[r2SCAN] NaAgPdCl6 [P312]: conduction-band density of states effective mass = 1.559 m_e, effective electron mass m_n* in the direction of lowest mass = 1.07 m_e, m*_e along the heaviest axis = 1.099 m_e, splitting between the lowest and next conduction bands at the conduction band minimum = 0.39 eV, hole DOS mass = 1.499 m_e, lowest hole effective mass in any crystal direction = 0.942 m_e
[r2SCAN] FeSbTe [P21/c, no. 14], ISPIN = 1: enthalpy of formation = 0.03 eV per atom
[r²SCAN+D4] ThTi2O6 [C2/m]: theoretical band gap = 3.45 eV
[r2SCAN] Au2PbP2 [Cmcm, no. 63]: enthalpy of formation = -0.18 eV per atom
[r2SCAN] Cs2Cu2SnO4 [C2, no. 5]: density ρ = 4.70 g/cc, formation energy with respect to competing phases = 131 meV/atom, E_coh per atom = 3.86 eV per atom
[r2SCAN] VRhGe [Pnma, no. 62]: density ρ = 8.59 g/cc, formation energy with respect to competing phases = -25 meV/atom, E_coh per atom = 5.19 eV per atom, electronic density of states at the Fermi level N(E_F) = 0.77 per eV per atom
[r²SCAN+rVV10] Ag3SBr3Cl [C2, no. 5], ISPIN = 1: density ρ = 5.35 g/cc, E_coh per atom = 2.67 eV per atom
[r2SCAN] Na2Ta2O5 [P42/mmc, no. 131]: plasma energy (minimum over polarisation directions) = 2.62 eV, solar absorptance α_s (flat surface) = 52 %, −ε_1/ε_2 at 633 nm = 0.00, reflectance (633 nm) = 46 %, visible light transmission (VLT) at 10 nm film thickness = 94 %, polarization contrast in reflectance at 633 nm = 59 points
[r2SCAN] Na3LiBe2F8 [P21/c, no. 14]: theoretical band gap = 8.16 eV
[r²SCAN+rVV10] P2O3S2 [Ccc2, no. 37]: density ρ = 2.07 g/cc, E_coh per atom = 4.46 eV per atom
[r²SCAN+rVV10] PrPdIn5 [P4/mmm] (remark: 4f moments left out): net magnetization = 0.00 μ_B/atom
[r²SCAN+rVV10] Cs2TeO3 [P321, no. 150]: enthalpy of formation = -1.67 eV per atom
[r2SCAN] AcTc4Ga2 [Cmmm]: V/N = 18.8 A^3/atom
[r2SCAN] LaPt2Au3 [P6/mmm]: maximum phonon frequency ω_max at the Gamma point (no NAC) = 209 cm^-1, minimum optical vibrational frequency = 33 cm^-1, in-phase vibration frequency of La and its periodic replicas = 67 cm^-1
[r²SCAN+D4] LuSeBr [Pmmn, no. 59]: net magnetization = 0.00 μ_B/atom
[r2SCAN] CuAsP [P21/c, no. 14]: density ρ = 5.33 g/cc, formation energy with respect to competing phases = 51 meV/atom, E_coh per atom = 3.43 eV per atom
[r²SCAN+rVV10] RuPb2H6 [Fm-3m, no. 225]: pressure coefficient of the mean refractive index = 23.57 10⁻³ per GPa, maximum stress-optic coefficient = 66.7 per TPa, maximum M_2 (longitudinal acoustic mode) = 97.53 10⁻¹⁵ s³/kg, highest value of the Brillouin figure n⁷p²/(ρv) = 1552.6 10⁻⁹ m² s/kg
[PBE0] RbK3Nb3SbO12 [R-3m, no. 166]: net magnetization = 0.00 μ_B/atom
[HSE06] Ba2YTiO5(OH) [Cm, no. 8]: theoretical E_g (direct) = 4.48 eV
[r2SCAN] Ta3Ru4Ga [Im-3m, no. 229] (remark: the magnetic order is undecided): highest magnetic moment on any atom = 0.22 Bohr magnetons, μ_0M_s = 0.08 T, magnitude of the spin polarization at the Fermi level = 33 %, min(E_non-FM) − E_FM = 1.9 meV per magnetic atom
[r²SCAN, for the best-conducting or the mean polarisation] YTe2 [P4/nmm, no. 129]: lowest plasmon energy for the electric field along the most conductive direction or averaged over directions = 16.49 eV
[r²SCAN+rVV10] Li2CeBr2Cl4 [C2/m, no. 12]: enthalpy of formation = -2.04 eV per atom
[r2SCAN] InTaO3 [Fd-3m, no. 227]: enthalpy of formation = -2.44 eV per atom
[GW (G0W0@r²SCAN)] LaPtSb [F-43m, no. 216], start: r²SCAN: theoretical band gap = 0.62 eV